Within phonons alone in r2SCAN, at 300 K, tetragonal Ag2 Li1 (No. 139) is found to have a mean free path of electrons at 300 K in r2SCAN of 23.6 nm.

Within phonons alone in r2SCAN, at 300 K, monoclinic C3 Mo2 Th2 (No. 12) is found to have a mean free path of electrons at 300 K in r2SCAN of 7.3 nm.

hexagonal Re1 Si1 Zr1 (No. 189) was studied in phonons alone in r2SCAN, at 300 K, where its mean free path of electrons at 300 K in r2SCAN equals 8.4 nm.

hexagonal Cu1 La1 Zn4 (No. 187) was studied in phonons alone in r2SCAN, at 300 K, where its mean free path of electrons at 300 K in r2SCAN equals 6.6 nm.